Computed values

compound  space group  method  result
monoclinic InSbTe3  P21/m, No. 11  r2SCAN+rVV10  interband ε2 (3 eV) 29; interband ε2 (5 eV) 5.0
LaNi4Cu  Cmmm  r²SCAN  interband ε2 (0.5 eV) 53; interband ε2 (0.75 eV) 53; interband ε2 (1 eV) 42; interband ε2 (1.25 eV) 37; interband ε2 (1.5 eV) 33; interband ε2 (2 eV) 24
orthorhombic LaInGe  Cmcm, No. 63  r²SCAN  interband ε2 (3 eV) 17; interband ε2 (5 eV) 8.0
Heusler Pd2MnSn  -  r²SCAN  interband ε2 (3 eV) 9.8; interband ε2 (5 eV) 8.3
rhombohedral Hf2Fe3Co  R-3m, No. 166  r²SCAN  interband ε2 (3 eV) 17; interband ε2 (5 eV) 8.1
Zr2NiZn  P4/mmm  r²SCAN  interband ε2 (3 eV) 14; interband ε2 (5 eV) 8.7
orthorhombic Y2AsO  Pmmn, No. 59  r²SCAN  interband ε2 (3 eV) 4.9; interband ε2 (5 eV) 7.4
orthorhombic Hf3TaC4  Cmmm, No. 65  r²SCAN  interband ε2 (3 eV) 11; interband ε2 (5 eV) 10
orthorhombic K2Hg2Bi  Immm, No. 71  r2SCAN+rVV10  interband ε2 (3 eV) 9.4; interband ε2 (5 eV) 2.1
cubic Y3Ni2Al6  Im-3m, No. 229  r²SCAN  interband ε2 (0.5 eV) 53; interband ε2 (0.75 eV) 58; interband ε2 (1 eV) 33; interband ε2 (1.25 eV) 35; interband ε2 (1.5 eV) 33; interband ε2 (2 eV) 21
orthorhombic CaMg5In6  Immm, No. 71  r²SCAN  interband ε2 (0.5 eV) 100; interband ε2 (0.75 eV) 46; interband ε2 (1 eV) 35; interband ε2 (1.25 eV) 28; interband ε2 (1.5 eV) 25; interband ε2 (2 eV) 18
HfTi8  I4/mmm  r²SCAN  interband ε2 (3 eV) 18; interband ε2 (5 eV) 6.0
Cu2AgAu  Cm  r²SCAN  interband ε2 (3 eV) 6.3; interband ε2 (5 eV) 4.4
orthorhombic Rh5CuZn6  Immm, No. 71  r²SCAN  interband ε2 (0.5 eV) 50; interband ε2 (0.75 eV) 26; interband ε2 (1 eV) 19; interband ε2 (1.25 eV) 18; interband ε2 (1.5 eV) 19; interband ε2 (2 eV) 20
tetragonal Sc5Rh4Au  P4/mmm, No. 123  r²SCAN  interband ε2 (3 eV) 6.2; interband ε2 (5 eV) 12
monoclinic LaRhPdSn2  P21/m, No. 11  r²SCAN  interband ε2 (3 eV) 7.9; interband ε2 (5 eV) 7.8